When Zn4Pd5Nb [P4/mmm] is calculated with r2SCAN, the colour CIELAB (L*) is 82, the colour CIELAB (a*) is 0.00, the colour CIELAB (b*) is 8 and the colour CIELAB (C*) is 8.